Simulation summary

| Compound | Space group | Method | Result |
|---|---|---|---|
| CeCl₆K₂Rb | No. 14 | r²SCAN+U | energy separation to the next valence band of the same spin 0.00 eV; depth of the opposite-spin valence-band top below the VBM 2.26 eV |
| BaO₁₂Pu₃Rb₂ | No. 166 | r²SCAN | energy separation to the next valence band of the same spin 0.37 eV |
| cobalt orthoborate (Co₃(BO₃)₂) | No. 18 | r²SCAN+U | energy separation to the next valence band of the same spin 0.00 eV |
| spinel MnSc₂Se₄ | - | r²SCAN | energy separation to the next valence band of the same spin 0.00 eV |